DFT results

r²SCAN on r²SCAN+rVV10 geometries gives a surface Cu atom (bonded to 9 Cu, and to I and In of the adsorbate; level with the adsorbate-free surface's top heavy atom) beside reacted InI3 (split into In (on Cu) and 3 × I (on Cu)) on uncovered (111) face of copper (adsorbed at a surface density of 1.14 × 10¹⁴ per cm²) (remark: other products may be lower) a ground-state q_Bader(Cu) of 0.01 e and a Bader charge on core-ionised Cu, counting the hole's positive charge of 0.52 e.